Crystal; Symmetry; Method; Mean atomic volume [Å³/atom]
In₃AsP₂; Cc; PET-OMat-S (machine-learned potential); 27.5